Calculated properties

Crystal & Case & Method & Remark & Result \\
\hline
am-InGaZnO$_4$ & In atom (bonded to 5 O; 3.89 Å from the defect) at an O vacancy holding one H (charge +1; as H on metal; the missing O was bonded to 1 Ga and 3 Zn; nearest metals Zn at 1.8 Å, Zn at 1.9 Å, Zn at 2.6 Å, Ga at 3.0 Å and In at 3.4 Å) & HSE06 on r2SCAN geometries & such values missed their lab check, which had only other elements; a learned potential made the glass & QCC C_Q for In-115 275 MHz \\
amorphous InGaZnO_x (In/Ga/Zn molar ratio 1/3/6) & In atom (bonded to 6 O at 2.03 to 2.50 Å), sample 4, generated by quenching, no defect introduced & DFT-r2SCAN & such values missed their lab check, which had only other elements; a learned potential made the glass & QCC C_Q for In-115 -378 MHz; EFG tensor asymmetry 0.84 \\
am-In$_2$O$_3$ & In atom (bonded to 5 O; 2.61 Å from the defect) at interstitial H (charge +1; as a hydroxyl; nearest metals In at 2.6 Å, In at 2.6 Å, In at 2.8 Å, In at 2.8 Å and In at 3.5 Å) & HSE06 on r2SCAN geometries & such values missed their lab check, which had only other elements; a learned potential made the glass; the sign means little, as η is near 1 & QCC C_Q for In-115 -276 MHz \\
a-InZnO (In:Zn = 1:1) & In atom (bonded to 5 O; 3.82 Å from the defect) at an O vacancy (charge 0; the missing O was bonded to 2 In and 3 Zn; nearest metals Zn at 1.7 Å, In at 2.0 Å, Zn at 2.2 Å, Zn at 2.6 Å and In at 2.6 Å) & DFT-r2SCAN & such values missed their lab check, which had only other elements; a learned potential made the glass & QCC C_Q for In-115 240 MHz; EFG tensor asymmetry 0.17 \\
amorphous InGaZnO_x (In/Ga/Zn molar ratio 5/1/6) & In atom (bonded to 5 O at 2.14 to 2.32 Å), sample 4, generated by quenching, no defect introduced & r2SCAN with semicore states & such values missed their lab check, which had only other elements; a learned potential made the glass & QCC C_Q for In-115 199 MHz \\
amorphous InGaZnO_x (In/Ga/Zn molar ratio 5/1/3) & In atom (neighbours O at 2.07, 2.08, 2.12 and 2.15 Å; nearest metal Zn at 3.04 Å; 2.39 Å from the defect) at an O vacancy (charge +2; the missing O was bonded to 2 In and 1 Zn; nearest metals Zn at 2.0 Å, In at 2.4 Å, In at 2.5 Å, In at 3.4 Å and In at 3.5 Å) & LAK on r2SCAN geometries & such values missed their lab check, which had only other elements; a learned potential made the glass & QCC C_Q for In-115 320 MHz; EFG tensor asymmetry 0.57 \\
amorphous InGaZnO_x (In/Ga/Zn molar ratio 10/1/1) & In atom (bonded to 6 O at 2.11 to 2.32 Å), sample 1, generated by quenching, no defect introduced & DFT-r2SCAN & such values missed their lab check, which had only other elements; a learned potential made the glass & QCC C_Q for In-115 178 MHz; EFG tensor asymmetry 0.80 \\
amorphous In-Zn oxide (In:Zn = 2:1) & In atom (bonded to 5 O; 3.29 Å from the defect) at interstitial H (charge -1; as a hydroxyl; nearest metals Zn at 2.5 Å, Zn at 2.6 Å, In at 2.6 Å, In at 2.6 Å and In at 2.8 Å) & LAK on r2SCAN geometries & such values missed their lab check, which had only other elements; a learned potential made the glass; it may ionize in a larger cell; metals trap two of the electrons, and in HSE06 such forms are almost never as stable as charge +1; includes a lasting rearrangement of the glass & QCC C_Q for In-115 87 MHz \\
amorphous InGaZnO_x (In/Ga/Zn molar ratio 3/1/2) & In atom (bonded to 5 O; 3.65 Å from the defect) at interstitial H (charge -1; as a hydroxyl; nearest metals Zn at 2.3 Å, Zn at 2.5 Å, In at 2.6 Å, In at 2.6 Å and In at 2.9 Å) & HSE06 on r2SCAN geometries & such values missed their lab check, which had only other elements; a learned potential made the glass; it may ionize in a larger cell; metals trap two of the electrons, and in HSE06 such forms are almost never as stable as charge +1 & QCC C_Q for In-115 169 MHz \\
amorphous InGaZnO_x (In/Ga/Zn molar ratio 4/2/3) & In atom (bonded to 5 O; 3.67 Å from the defect) at an O vacancy holding one H (charge -1; as H on metal; the missing O was bonded to 3 In and 1 Zn; nearest metals In at 1.9 Å, In at 2.2 Å, In at 2.2 Å, In at 2.4 Å and Zn at 2.9 Å) & LAK on r2SCAN geometries & such values missed their lab check, which had only other elements; a learned potential made the glass; it may ionize in a larger cell; metals trap two of the electrons, and in HSE06 such forms are almost never as stable as charge +1 & QCC C_Q for In-115 -79 MHz \\
amorphous In-Ga-Zn oxide (In:Ga:Zn = 4:1:1) & In atom (bonded to 5 O; 2.75 Å from the defect) at an O vacancy holding one H (charge +1; as H on metal; the missing O was bonded to 4 In; nearest metals In at 2.0 Å, In at 2.1 Å, In at 2.2 Å, In at 2.8 Å and In at 3.7 Å) & DFT-r2SCAN & such values missed their lab check, which had only other elements; a learned potential made the glass & QCC C_Q for In-115 -275 MHz; EFG tensor asymmetry 0.46 \\
a-InZnO (In:Zn = 5:1) & In atom (with a share of the trapped electrons; neighbours O at 2.16, 2.18, 2.18, 2.27 and 2.30 Å; nearest metal In at 3.08 Å; 2.84 Å from the defect) at interstitial H (charge -1; as a hydroxyl; nearest metals In at 2.7 Å, In at 2.8 Å, In at 2.8 Å, In at 2.8 Å and In at 2.9 Å) & LAK on r2SCAN geometries & such values missed their lab check, which had only other elements; a learned potential made the glass; metals trap two of the electrons, and in HSE06 such forms are almost never as stable as charge +1; includes a lasting rearrangement of the glass & QCC C_Q for In-115 129 MHz; EFG tensor asymmetry 0.78 \\
a-InGaO (In:Ga = 3:1) & In atom (bonded to 6 O; 3.63 Å from the defect) at an O vacancy (charge +2; the missing O was bonded to 2 In and 1 Ga; nearest metals In at 2.5 Å, In at 2.6 Å, Ga at 2.9 Å, Ga at 3.1 Å and In at 3.5 Å) & DFT-r2SCAN & such values missed their lab check, which had only other elements; a learned potential made the glass & QCC C_Q for In-115 200 MHz; EFG tensor asymmetry 0.58 \\
amorphous In-Ga oxide (In:Ga = 1:1) & In atom (bonded to 5 O; to 6 O without the defect; 2.49 Å from the defect) at an O vacancy (charge 0; the missing O was bonded to 4 In; nearest metals In at 1.7 Å, In at 2.1 Å, In at 2.5 Å, In at 2.6 Å and Ga at 3.8 Å) & HSE06 on r2SCAN geometries & such values missed their lab check, which had only other elements; a learned potential made the glass; includes a lasting rearrangement of the glass & QCC C_Q for In-115 222 MHz \\
amorphous In-Ga-Zn oxide (In:Ga:Zn = 2:2:1) & In atom (bonded to 6 O; to 5 O without the defect; 2.94 Å from the defect) at interstitial H (charge -1; as a hydroxyl; nearest metals In at 2.6 Å, Ga at 2.7 Å, In at 2.8 Å, In at 2.9 Å and In at 2.9 Å) & DFT-r2SCAN & such values missed their lab check, which had only other elements; a learned potential made the glass; the structure isn't a minimum in HSE06; metals trap two of the electrons, and in HSE06 such forms are almost never as stable as charge +1; includes a lasting rearrangement of the glass; the sign means little, as η is near 1 & QCC C_Q for In-115 178 MHz; EFG tensor asymmetry 0.97 \\
amorphous InGaZnO_x (In/Ga/Zn molar ratio 1/1/2) & In atom (bonded to 5 O at 2.03 to 2.45 Å), sample 6, generated by quenching, no defect introduced & LAK on r2SCAN geometries & such values missed their lab check, which had only other elements; a learned potential made the glass & QCC C_Q for In-115 -246 MHz \\
amorphous InGaZnO_x (In/Ga/Zn molar ratio 2/1/1) & In atom (bonded to 4 O at 1.99 to 2.17 Å), sample 5, generated by quenching, no defect introduced & LAK on r2SCAN geometries & such values missed their lab check, which had only other elements; a learned potential made the glass & QCC C_Q for In-115 -274 MHz \\
amorphous InGaZnO_x (In/Ga/Zn molar ratio 2/1/3) & In atom (bonded to 6 O; 2.15 Å from the defect) at an O vacancy (charge +2; the missing O was bonded to 2 In, 1 Ga and 1 Zn; nearest metals In at 2.2 Å, Ga at 2.3 Å, In at 2.3 Å, Zn at 2.9 Å and Zn at 3.4 Å) & HSE06 on r2SCAN geometries & such values missed their lab check, which had only other elements; a learned potential made the glass; includes a lasting rearrangement of the glass & QCC C_Q for In-115 340 MHz \\
a-InGaO (In:Ga = 1:5) & In atom (bonded to 6 O at 2.08 to 2.32 Å), sample 1, generated by quenching, no defect introduced & HSE06 on r2SCAN geometries & such values missed their lab check, which had only other elements; a learned potential made the glass & QCC C_Q for In-115 260 MHz \\
a-InZnO (In:Zn = 1:3) & In atom (bonded to 6 O at 2.12 to 2.30 Å) (the higher in coupling of 2 such), sample 3, generated by quenching, no defect introduced & HSE06 on r2SCAN geometries & such values missed their lab check, which had only other elements; a learned potential made the glass & QCC C_Q for In-115 167 MHz \\
amorphous InGaZnO_x (In/Ga/Zn molar ratio 3/1/1) & In atom (bonded to 6 O; 3.14 Å from the defect) at interstitial H (charge -1; as H on metal; nearest metals In at 1.8 Å, Ga at 1.8 Å, In at 3.1 Å, Ga at 3.1 Å and In at 3.4 Å) & HSE06 on r2SCAN geometries & such values missed their lab check, which had only other elements; a learned potential made the glass; usually not the lowest form at this charge & QCC C_Q for In-115 -334 MHz \\
a-InZnO (In:Zn = 1:2) & In atom (bonded to 6 O; 3.81 Å from the defect) at an O vacancy holding one H (charge +1; as H on metal; the missing O was bonded to 4 In; nearest metals In at 1.9 Å, In at 2.2 Å, In at 2.5 Å, Zn at 2.9 Å and In at 2.9 Å) & LAK on r2SCAN geometries & such values missed their lab check, which had only other elements; a learned potential made the glass & QCC C_Q for In-115 313 MHz \\
amorphous InGaZnO_x (In/Ga/Zn molar ratio 3/2/1) & In atom (bonded to 5 O; 2.47 Å from the defect) at interstitial H (charge +1; as a hydroxyl; nearest metals In at 2.5 Å, In at 2.7 Å, In at 2.7 Å, In at 2.9 Å and Ga at 2.9 Å) & LAK on r2SCAN geometries & such values missed their lab check, which had only other elements; a learned potential made the glass & QCC C_Q for In-115 -311 MHz \\